First-principles data

Rh₅Pt(110) in P4/mmm, tetragonal, film 3.8 angstroms in thickness | vdW-DF-cx | mean density of states in a window of roughly ±0.2 eV centred on EF: 2.247 states/eV per atom
Rb in I4/mmm, (001) surface, 10.7 Å film | HSE06 (remark: doubtful) | mean density of states in a window of roughly ±0.2 eV centred on EF: 1.055 states/eV per atom
ScRuIn, (101̄0) surface slab, approximately 11 Å thick, indexed in the ordered unit cell, with Cd on the outermost In sites | HSE06 | mean density of states in a window of roughly ±0.2 eV centred on EF: 0.516 states/eV per atom
Sc3Ir2Cu in P4/mmm, (110) surface, 6.7 Å film | r2SCAN | mean density of states in a window of roughly ±0.2 eV centred on EF: 0.593 states/eV per atom
ZrPdIn₂(110) in P4/mmm, tetragonal, film 9.1 angstroms in thickness | HSE06 | mean density of states in a window of roughly ±0.2 eV centred on EF: 0.472 states/eV per atom
Ru2PtNiAl4 in R-3m, (11-20) surface, 4.2 Å film | PBEsol | mean density of states in a window of roughly ±0.2 eV centred on EF: 0.741 states/eV per atom
TiPt₂, (010) surface slab, around 8 angstroms thick, outermost platinum swapped out for silver | PBEsol | mean density of states in a window of roughly ±0.2 eV centred on EF: 0.840 states/eV per atom | DOS spin polarization near EF: 8.36 % | maximum local spin moment: 0.661 Bohr magnetons
TiCoGeSi(100) in Pmn2₁, orthorhombic, film 3.8 angstroms in thickness | WC | mean density of states in a window of roughly ±0.2 eV centred on EF: 1.149 states/eV per atom
Sc3GaO in P63/mmc, (10-10) surface, 21.0 Å film | r2SCAN+rVV10 | mean density of states in a window of roughly ±0.2 eV centred on EF: 0.959 states/eV per atom
Hf₂TaNbGe₂ in Immm, orthorhombic | PBEsol | mean density of states in a window of roughly ±0.2 eV centred on EF: 0.473 states/eV per atom
MoNi₂Zn, (110) surface slab, with a thickness of about 7 Å | r2SCAN | mean density of states in a window of roughly ±0.2 eV centred on EF: 0.659 states/eV per atom
NbRuCu(110) in I4mm, tetragonal, film 9.1 angstroms in thickness | BEEF-vdW | mean density of states in a window of roughly ±0.2 eV centred on EF: 0.751 states/eV per atom
MgLu₂Ge₂(100) in P4/mbm, tetragonal, film 14.1 angstroms in thickness | r2SCAN | mean density of states in a window of roughly ±0.2 eV centred on EF: 0.292 states/eV per atom
Rh₅AgIn₄(101) in P4/mmm, tetragonal, film 9.4 angstroms in thickness | r2SCAN+D3(BJ)-ATM | mean density of states in a window of roughly ±0.2 eV centred on EF: 0.555 states/eV per atom
TaAlB(001) in Cmcm, orthorhombic, film 6.2 angstroms in thickness | PBEsol | mean density of states in a window of roughly ±0.2 eV centred on EF: 0.360 states/eV per atom
SrCu₂Sn in R3̄m, rhombohedral | WC | mean density of states in a window of roughly ±0.2 eV centred on EF: 0.301 states/eV per atom | mean magnitude of the group velocity on the Fermi surface: 7.328 10⁵ m/s